Simulation summary

Calculations on a Cl-for-Se substitution in ordered HfSe0.5Te1.5 in P3m1, No. 156 (site fraction 1/4) with PET-OMat-S (machine-learned potential) (remark: doubtful: it includes the strain energy of another functional's geometry) yield an energy of substitution of -0.72 eV. Calculations on a neutral vacant N site in r-BN in R3m, No. 160 (32-site supercell) with r2SCAN+rVV10 (remark: doubtful) yield a net spin magnetisation per cell of 0.998 μB. Calculations on the (11-20) surface of Al2PAs in P3m1 (9.8 Å film) with DFT-LDA yield an average nearest-neighbor distance ⟨d_NN⟩ of 2.353 Å, a film thickness (nucleus to nucleus) of 8.383 Å and a minimum interatomic distance of 2.292 Å. With DFT (PBEsol), we obtain for the (001) face of monoclinic LaTaO4 (11.4 Å thin film) a valence band maximum below the vacuum level of 5.63 eV. With HSEsol, we obtain for the (100) face of TiGeO4 in Pmn2_1, No. 31 (7.3 Å thin film) a calculated direct band gap of 3.329 eV. With r2SCAN meta-GGA, we obtain for a Ga-for-Si substitution in SrSi2 in P4_132, No. 213 (site fraction 1/16) (remark: doubtful) an energy of substitution of -0.33 eV. Calculations on CoO8I2 in R-3, No. 148 with rev-vdW-DF2 yield a magnetization M of 0.06 μ_B/atom. Calculations on the (10-10) face of RuNi in R-3m, No. 166 (5.3 Å thin film) with DFT (PBE) yield an E_vac − E_F of 4.74 eV. With PET-OMAD-S (machine-learned potential), we obtain for a Zn-for-Al substitution in GaAlPSb in R3m, No. 160 (site fraction 1/7) an energy of substitution of 0.44 eV. With r2SCAN meta-GGA, we obtain for a neutral vacant Al site (site 2 of 5) in CuAl5 in P-3m1, No. 164 (aluminum-rich, 48 atoms/cell) (remark: doubtful) an E_form of 0.77 eV. Calculations on a sheet of Hf2ZrTiS8 with r2SCAN meta-GGA yield a calculated band gap of 1.14 eV. With LAK, we obtain for a Ga-for-Al substitution in cubic Laves phase CaAl2 (site fraction 1/16) a DOS near E_F (about ±0.4 eV) of 0.462 states/eV per atom.